First-principles data

r²SCAN gives a free-standing (010) nanofilm (thickness 1.45 nm) of PtSi (Pnma) (8-atomic-layer film with current flowing along [001] at 300 K) (remark: not checked against measurements) a ballistic conductance per unit width at E − EF = -0.2 eV of 5.35 G₀/nm, a ballistic conductance per unit width at E − EF = -0.1 eV of 5.88 G₀/nm, a ballistic conductance per unit width at E − EF = +0.1 eV of 6.00 G₀/nm and a ballistic conductance per unit width at E − EF = +0.2 eV of 5.93 G₀/nm. r²SCAN predicts that a free-standing (11-20) nanofilm (thickness 1.23 nm) of Cu2Al3 (P-3m1) (6-atomic-layer film with current flowing along [1-100] at 300 K) (remark: not checked against measurements) has a width-normalised Sharvin conductance GSh/W of 7.30 G₀/nm, a ballistic conductance normalised to cross-sectional area of 0.460 ×10¹⁵ S/m², a (G_bal/A)/(G_bal/A)_bulk of 0.825 and a conductivity relative to bulk at the same constant relaxation time of 0.598. PBEsol + non-self-consistent spin-orbit coupling on rescaled r²SCAN geometries predicts that a free-standing (110) nanofilm (thickness 0.21 nm) of AuAl2 (Fm-3m) (1-atomic-layer slab, [001] transport direction, 300 K) (remark: not checked against measurements) has a ballistic conductance per unit width at E − EF = -0.2 eV of 3.28 G₀/nm, a ballistic conductance per unit width at E − EF = -0.1 eV of 3.49 G₀/nm, a ballistic conductance per unit width at E − EF = +0.1 eV of 3.27 G₀/nm and a ballistic conductance per unit width at E − EF = +0.2 eV of 2.89 G₀/nm. RPBE on rescaled r²SCAN geometries gives a free-standing (100) nanofilm (thickness 1.28 nm) of NiSi (Pnma) (20 atomic planes, both sides ending in Si 0.87 Å above the adjacent Ni plane as cut, ordered Cl overlayer adsorbed on the upper side at 5.4 atoms nm⁻², current in the [010] direction at 300 K) (remark: not checked against measurements) a ballistic conductance per unit width at E − EF = -0.2 eV of 8.82 G₀/nm, a ballistic conductance per unit width at E − EF = -0.1 eV of 8.57 G₀/nm, a ballistic conductance per unit width at E − EF = +0.1 eV of 8.34 G₀/nm and a ballistic conductance per unit width at E − EF = +0.2 eV of 7.90 G₀/nm. r²SCAN predicts that a free-standing (001) nanofilm (thickness 1.19 nm) of Mo2N (I41/amd) (18 atomic planes thick, at 300 K, I ∥ the poorer-conducting in-plane <100> axis) (remark: not checked against measurements) has a width-normalised Sharvin conductance GSh/W of 6.25 G₀/nm, a ballistic conductance normalised to cross-sectional area of 0.408 ×10¹⁵ S/m², a (G_bal/A)/(G_bal/A)_bulk of 0.442 and a conductivity relative to bulk at the same constant relaxation time of 0.297. RPBE on rescaled r²SCAN geometries gives a free-standing (110) nanofilm (thickness 1.32 nm) of Os2Al3 (I4/mmm) (6-atomic-layer film with current flowing along [1-10] at 300 K) (remark: not checked against measurements) a ballistic conductance per unit width at E − EF = -0.2 eV of 11.5 G₀/nm, a ballistic conductance per unit width at E − EF = -0.1 eV of 11.0 G₀/nm, a ballistic conductance per unit width at E − EF = +0.1 eV of 7.54 G₀/nm and a ballistic conductance per unit width at E − EF = +0.2 eV of 6.11 G₀/nm. RPBE on rescaled r²SCAN geometries gives a free-standing 1.37 nm thick (112) film of Al3Ti (I4/mmm) (D022 structure, 6 atomic layers, 300 K, current along [11-1]) (remark: not checked against measurements; functionals differ widely on its moments) a width-normalised Sharvin conductance GSh/W of 6.74 G₀/nm, a ballistic conductance normalised to cross-sectional area of 0.376 ×10¹⁵ S/m², a (G_bal/A)/(G_bal/A)_bulk of 0.747 and a conductivity relative to bulk at the same constant relaxation time of 0.459. RPBE on rescaled r²SCAN geometries predicts that a free-standing 0.66 nm thick (101) film of Pt2Si (I4/mmm) (6 atomic layers, both faces Pt-terminated and cut 0.82 Å above the next Si layer, 300 K, current along [1-1-1]) (remark: not checked against measurements) has a width-normalised Sharvin conductance GSh/W of 4.15 G₀/nm, a ballistic conductance normalised to cross-sectional area of 0.483 ×10¹⁵ S/m², a (G_bal/A)/(G_bal/A)_bulk of 0.616 and a conductivity relative to bulk at the same constant relaxation time of 0.550. PBEsol + non-self-consistent spin-orbit coupling on rescaled r²SCAN geometries predicts that a free-standing (100) nanofilm (thickness 1.12 nm) of PdSi (Pnma) (16-atomic-layer slab, both surfaces Si-terminated, unrelaxed spacing of 0.97 Å to the subsurface Pd layer, T = 300 K, transport along [001]) (remark: not checked against measurements) has a ballistic conductance per unit width at E − EF = -0.2 eV of 3.55 G₀/nm, a ballistic conductance per unit width at E − EF = -0.1 eV of 4.39 G₀/nm, a ballistic conductance per unit width at E − EF = +0.1 eV of 5.81 G₀/nm and a ballistic conductance per unit width at E − EF = +0.2 eV of 6.31 G₀/nm. r²SCAN gives a free-standing (001) nanofilm (thickness 0.55 nm) of HfSi2 (Cmcm) (3-atomic-layer film with current flowing along [100] at 300 K) (remark: not checked against measurements) a ballistic conductance per unit width at E − EF = -0.2 eV of 4.81 G₀/nm, a ballistic conductance per unit width at E − EF = -0.1 eV of 5.00 G₀/nm, a ballistic conductance per unit width at E − EF = +0.1 eV of 5.90 G₀/nm and a ballistic conductance per unit width at E − EF = +0.2 eV of 5.57 G₀/nm. r²SCAN predicts that a free-standing 0.41 nm thick (10-11) film of VSi2 (P6222) (9 atomic layers, both faces Si-terminated and cut 0.60 Å above the next Si layer, 300 K, current along [1-210]) (remark: not checked against measurements; magnetic here, unlike the bulk, perhaps spuriously) has a width-normalised Sharvin conductance GSh/W of 2.28 G₀/nm, a ballistic conductance normalised to cross-sectional area of 0.433 ×10¹⁵ S/m², a (G_bal/A)/(G_bal/A)_bulk of 1.06, a conductivity relative to bulk at the same constant relaxation time of 1.52 and a majority-spin fraction of the ballistic conductance of 41 %. RPBE on rescaled r²SCAN geometries gives a free-standing 3.04 nm thick (112) film of TaP (I41md) (28 atomic layers, unlike faces with the top one Ta-terminated, 300 K, current along [1-10]) (remark: not checked against measurements; functionals differ widely on its moments) a width-normalised Sharvin conductance GSh/W of 4.04 G₀/nm, a ballistic conductance normalised to cross-sectional area of 0.102 ×10¹⁵ S/m², a (G_bal/A)/(G_bal/A)_bulk of 1.91, a conductivity relative to bulk at the same constant relaxation time of 0.669 and a majority-spin fraction of the ballistic conductance of 41 %. r²SCAN gives a free-standing 1.08 nm thick (0001) film of Os (P63/mmc) (5 atomic layers, with 7.7 N atoms/nm² adsorbed in an ordered layer on the top face, 300 K, current along [11-20]) (remark: not checked against measurements) a ballistic conductance per unit width at E − EF = -0.2 eV of 13.8 G₀/nm, a ballistic conductance per unit width at E − EF = -0.1 eV of 14.5 G₀/nm, a ballistic conductance per unit width at E − EF = +0.1 eV of 14.9 G₀/nm and a ballistic conductance per unit width at E − EF = +0.2 eV of 14.9 G₀/nm. r²SCAN predicts that a free-standing (110) nanofilm (thickness 0.84 nm) of ZrSi2 (Cmcm) ([1-10] transport at 300 K, 14-atomic-layer slab with two Si-terminated surfaces, each cleaved 0.37 Å above the underlying Si layer) (remark: not checked against measurements) has a ballistic conductance per unit width at E − EF = -0.2 eV of 3.50 G₀/nm, a ballistic conductance per unit width at E − EF = -0.1 eV of 3.38 G₀/nm, a ballistic conductance per unit width at E − EF = +0.1 eV of 2.38 G₀/nm and a ballistic conductance per unit width at E − EF = +0.2 eV of 2.41 G₀/nm. r²SCAN gives a free-standing (110) nanofilm (thickness 0.83 nm) of OsSi (Pm-3m) (4-atomic-layer film with current flowing along [1-10] at 300 K) (remark: not checked against measurements) a ballistic conductance per unit width at E − EF = -0.2 eV of 6.71 G₀/nm, a ballistic conductance per unit width at E − EF = -0.1 eV of 6.71 G₀/nm, a ballistic conductance per unit width at E − EF = +0.1 eV of 5.77 G₀/nm and a ballistic conductance per unit width at E − EF = +0.2 eV of 5.26 G₀/nm. RPBE on rescaled r²SCAN geometries gives a free-standing 0.69 nm thick (100) film of NbAs (I41md) (4 atomic layers, with 2.4 Cl atoms/nm² adsorbed in an ordered layer on the top face, 300 K, current along [001]) (remark: not checked against measurements; a slightly lower magnetic state may exist) a ballistic conductance per unit width at E − EF = -0.2 eV of 0.820 G₀/nm, a ballistic conductance per unit width at E − EF = -0.1 eV of 1.36 G₀/nm, a ballistic conductance per unit width at E − EF = +0.1 eV of 1.58 G₀/nm and a ballistic conductance per unit width at E − EF = +0.2 eV of 1.50 G₀/nm.